DFT results

| Compound | Symmetry | Theory | E_form [eV/atom] |
|---|---|---|---|
| Ti3Zn3N | Fd-3m | r2SCAN+rVV10 | -0.84 |